Computed values

| Formula | Symmetry | System | Theory | Remark | Result |
|---|---|---|---|---|---|
| CsScCdS₃ | Cmcm | - | AM05 | doubtful | directionally averaged hole effective mass (harmonic mean) 0.608 m_e |
| scheelite-type barium molybdate | - | - | PBEsol | doubtful: two programs disagree under PBEsol | directionally averaged hole effective mass (harmonic mean) 3.163 m_e |
| Sn2Sb2O4ICl | Amm2 | - | HSE06 | - | directionally averaged hole effective mass (harmonic mean) 2.151 m_e |
| w-aluminum nitride | - | - | PBEsol | doubtful: two programs disagree under PBEsol | directionally averaged hole effective mass (harmonic mean) 0.679 m_e |
| α-silver gallium oxide | - | - | r2SCAN | doubtful | directionally averaged hole effective mass (harmonic mean) 0.716 m_e |
| CaMgSn₂O₆ | Amm2 | superlattice with 1/1 periodicity | HSE06 | - | directionally averaged hole effective mass (harmonic mean) 2.261 m_e |
| MgZnSe₂ | Cmmm | superlattice with 1/1 periodicity | GLLB-SC | - | directionally averaged hole effective mass (harmonic mean) 0.745 m_e |
| Ti2Ru3Bi2 | R3m | - | GLLB-SC | - | directionally averaged hole effective mass (harmonic mean) 0.476 m_e |
| La₂AgAuO₄ | P1̄ | superlattice with 1/1 periodicity | r2SCAN | - | directionally averaged hole effective mass (harmonic mean) 0.851 m_e |
| Zn2SeS | P-4m2 | 3 + 3 superlattice | r2SCAN+D3(BJ) | - | directionally averaged hole effective mass (harmonic mean) 0.390 m_e |
| Ca₂MgH₆ | P3̄m1 | - | r2SCAN | - | directionally averaged hole effective mass (harmonic mean) 0.420 m_e |
| KInS₂ | C2 | - | PBEsol | - | directionally averaged hole effective mass (harmonic mean) 0.788 m_e |
| Ir₂Sn₂SeS | P1̄ | superlattice with 4/4 periodicity | r2SCAN+SOC | - | directionally averaged hole effective mass (harmonic mean) 0.322 m_e |
| CdHgC₂N₄ | P3̄m1 | superlattice with 3/3 periodicity | r2SCAN | - | directionally averaged hole effective mass (harmonic mean) 1.541 m_e |
| SnPbSb2O4ICl | Amm2 | 1 + 1 superlattice | LDA | - | directionally averaged hole effective mass (harmonic mean) 1.597 m_e |
| ZnCdC₂N₄ | R3̄m | superlattice with 1/1 periodicity | PBEsol | doubtful | directionally averaged hole effective mass (harmonic mean) 0.674 m_e |
| SiGeO4 | I-4 | 1 + 1 superlattice | PBEsol | doubtful: two programs disagree under PBEsol | directionally averaged hole effective mass (harmonic mean) 5.444 m_e |
| Cd3MgS4 | R3m | - | r2SCAN | - | directionally averaged hole effective mass (harmonic mean) 0.460 m_e |
| Cs₂BiSbS₄ | R3m | superlattice with 2/2 periodicity | HSE06 | - | directionally averaged hole effective mass (harmonic mean) 1.692 m_e |
| NbIrSi | F-43m | - | MS2 | doubtful | directionally averaged hole effective mass (harmonic mean) 0.408 m_e |
| B₂AsP | Pmc2₁ | - | PBEsol | - | directionally averaged hole effective mass (harmonic mean) 0.325 m_e |
| RbAgCdSe₂ | I4̄m2 | - | r2SCAN | doubtful | directionally averaged hole effective mass (harmonic mean) 1.389 m_e |
| Mg2Zn4S4TeSe | Cm | - | r2SCAN | - | directionally averaged hole effective mass (harmonic mean) 0.346 m_e |
| GaVO₄ (gallium vanadate) | I4̄ | - | LDA+U | doubtful | directionally averaged hole effective mass (harmonic mean) 3.835 m_e |
| 4H-tin disulfide | P6₃mc | - | r2SCAN+D3(BJ) | doubtful | directionally averaged hole effective mass (harmonic mean) 1.393 m_e |
| Pb₃SnTe₄ | C2/m | - | r2SCAN | doubtful | directionally averaged hole effective mass (harmonic mean) 0.108 m_e |
| CsGdSeS | P2/m | superlattice with 1/1 periodicity | r2SCAN | - | directionally averaged hole effective mass (harmonic mean) 0.469 m_e; highest spin moment of any atom 6.770 Bohr magnetons |
| Zn₄S₂SeTe | P4̄m2 | - | GLLB-SC | doubtful | directionally averaged hole effective mass (harmonic mean) 0.489 m_e |
| Mg₂SnSiN₄ | Pm | superlattice with 2/2 periodicity | r2SCAN | doubtful | directionally averaged hole effective mass (harmonic mean) 1.054 m_e |
| LiLuPdGe | F4̄3m | - | TASK | - | directionally averaged hole effective mass (harmonic mean) 0.160 m_e |
| SnGeSi6 | I-4 | 1 + 1 superlattice | LMBJ | - | directionally averaged hole effective mass (harmonic mean) 0.235 m_e |
| PbO (lead(II) oxide) | Pmn2₁ | - | rev-vdW-DF2 | - | directionally averaged hole effective mass (harmonic mean) 2.804 m_e |